Calculated properties

PET-OMat-S (machine-learned potential) gives VTaSi₂P₂ (P4mm) a second-order elastic constant C44 of 101.6 GPa, a Voigt-Reuss-Hill Poisson ratio ν_VRH of 0.220, a polycrystalline longitudinal sound velocity of 6.962 km/s, a transverse sound velocity v_t of the polycrystalline aggregate of 4.170 km/s and a Θ_D (elastic) of 565.9 K.